formula	symmetry	system	theory	result
RbLi2F3	I4/mmm	-	GW (G0W0@r2SCAN)	computed Eg^dir 11.35 eV
La2Ag3CuAl4	P-4m2	Ga substituting for Al (site 2 of 3), 12.5% Ga	r2SCAN meta-GGA	density of states within about 0.4 eV of the Fermi energy 0.558 states/eV per atom
Sn₄GeSi₉	Cm, no. 8	neutral vacant Sn site (site 1 of 4), periodic cell with 42 atoms	DFT-LDA	density of states within about 0.4 eV of the Fermi energy 0.170 states/eV per atom
MnPt7	I4/mmm	neutral O interstitial, 32-atom cell	HSE03	density of states within about 0.4 eV of the Fermi energy 0.764 states/eV per atom; spin polarization P close to the Fermi level -2.56 %; maximum spin magnetic moment on a single atom 4.393 μB
Ti₃GaCN	P-3m1, no. 164	neutral vacant Ti site (next to 3 N), relative to the pure elements, supercell of 48 atoms	r2SCAN meta-GGA	formation enthalpy 3.09 eV
Y₃Ag₂Al	P-3m1, no. 164	(10-10)-oriented surface, 4.4 Å thick film	r2SCAN meta-GGA	mean distance to the closest neighbouring atom 2.927 Å; geometric slab thickness excluding atomic radii 2.900 Å; closest atom–atom distance 2.867 Å
stannite-type Cu₂ZnSnS₄	-	-	BEEF-vdW	computed energy of the lowest unoccupied state relative to the highest occupied state 0.175 eV
Ga3NPSb	Imm2	(100) surface, 5.5 Å film	PET-MAD-S 1.6 (machine-learned potential)	γ_surf 0.63 J m⁻²
YScAg4	P4/mmm	-	r2SCAN+rVV10	heat of formation -0.30 eV/atom
monoclinic WO3	P21/c	Al substituting for W (site 2 of 2), 1 in 8	optB88-vdW	total magnetic moment per cell 3 μB; maximum spin magnetic moment on a single atom 0.848 μB
TaMo₃S₄Se₄	Pm, no. 6	2D slab, 1L	HSE06+D3(BJ)	computed band-gap energy 0.00 eV
Hf5Zr2N7	I4/mmm	-	MACE-MPA-0 (machine-learned potential)	elastic constant C44 103.3 GPa; Voigt-Reuss-Hill Poisson ratio ν_VRH 0.299